DFT results

CaScMg4Cu4 (P-1) by HSE06 (remark: doubtful: the cell and its end members may not have kept one structure) → mixing enthalpy with respect to C2/m CaMg$_2$Cu$_2$ and C2/m ScMg$_2$Cu$_2$ 37.77 meV per atom